[DFT (r2SCAN)] ZrPt5Au2 in Fmmm: calculated E_g (with SOC) = 0.00 eV
[DFT (r2SCAN)] Pd4Cu5Ag in P4/mmm: number of 4d electrons per palladium atom in filled states = 9.5, occupied Pd 4d band center relative to the Fermi level = -2.55 eV, number of 3d electrons per copper atom in filled states = 9.8, occupied Cu 3d band center relative to the Fermi level = -2.11 eV, number of 4d electrons per silver atom in filled states = 9.8, occupied Ag 4d band center relative to the Fermi level = -5.06 eV
[DFT (r2SCAN)] YNi3Rh2 in Cmmm: width of the hyperbolic region = 0.00 eV, avg. Im ε_inter for λ from 800 to 2500 nm = 58
[DFT (r2SCAN)] Y2MnRu3 in R-3m: optical reflectivity R at 450 nm = 58 %, optical reflectivity R at 550 nm = 64 %, optical reflectivity R at 633 nm = 64 %, optical reflectivity R at 650 nm = 65 %
[DFT (r2SCAN)] Ti2O(PO4)2 in P-1: number of 3d electrons per titanium atom in filled states = 2.0, band center ε_3d − E_VBM of occupied Ti states = -3.29 eV, number of 3p electrons per phosphorus atom in filled states = 1.0, band center ε_3p − E_VBM of occupied P states = -5.10 eV, number of 2p electrons per oxygen atom in filled states = 4.9, band center ε_2p − E_VBM of occupied O states = -2.67 eV
[DFT (r2SCAN)] YSc2Se4 in Cmcm: volume per atom = 23.3 Å3/atom
[DFT (r2SCAN)] CaAu2(SO4)4 in C2/m: zz component of the Ca electric-field-gradient tensor in its principal axis system = 0.83 ×10²¹ V/m², η of the EFG at Ca = 0.40, Ca quadrupolar coupling constant C_Q (absolute value) = 0.816 MHz, position of the highest-frequency peak in the calcium NQR spectrum = 0.172 MHz, zz component of the S electric-field-gradient tensor in its principal axis system = -4.55 ×10²¹ V/m², η of the EFG at S = 0.78
[DFT (r2SCAN)] Sr3Al3Ge2 in Cmcm: elastic shear modulus = 32.8 GPa, modulus of elasticity = 79.0 GPa, Poisson's ratio = 0.21, D_calc = 3.72 g cm⁻³, inverse volume compressibility = 44.4 GPa, A^U = 0.14
[DFT (r2SCAN)] Ba2GaSi3 in Fmmm: ε_2^inter(3 eV) = 11, ε_2^inter(5 eV) = 8.7
[DFT (r2SCAN)] Sr2TiRuO6 in I4/m: zz component of the Sr electric-field-gradient tensor in its principal axis system = -1.02 ×10²¹ V/m², η of the EFG at Sr = 0.00, Sr quadrupolar coupling constant C_Q (absolute value) = 7.53 MHz, position of the highest-frequency peak in the strontium NQR spectrum = 1.25 MHz, zz component of the Ti electric-field-gradient tensor in its principal axis system = 0.20 ×10²¹ V/m², η of the EFG at Ti = 0.00
[r2SCAN+U+rVV10] Cu2PdBr8 in C2/m: hull distance = 97 meV atom⁻¹, D_calc = 4.59 g cm⁻³
[r2SCAN+rVV10] lithium tetraselenophosphate (Li3PSe4) in P-43m: elastic stiffness constant C11 = 22.9 GPa, elastic stiffness constant C12 = 3.3 GPa, elastic stiffness constant C44 = 2.4 GPa
[r2SCAN+rVV10] K3InCl4 in Cmmm: shortest K–Cl bond length = 3.09 Å, shortest In–Cl bond length = 3.16 Å
[r2SCAN+rVV10] C12H11Fe2NO8S2 in P-1: calculated band gap = 2.01 eV
[DFT (r2SCAN)] Pd12AuIn3 in P4/mmm: elastic stiffness constant C11 = 191 GPa, elastic stiffness constant C12 = 149 GPa, elastic stiffness constant C13 = 153 GPa, elastic stiffness constant C33 = 191 GPa, elastic stiffness constant C44 = 73.0 GPa, elastic stiffness constant C66 = 65.8 GPa
[DFT (r2SCAN)] Mg2Rh5SiP2 in P4/mbm: Rh 4d partial density of states at the Fermi level per eV per Rh atom = 0.34, Si 3p partial density of states at the Fermi level per eV per Si atom = 0.26, P 3p partial density of states at the Fermi level per eV per P atom = 0.22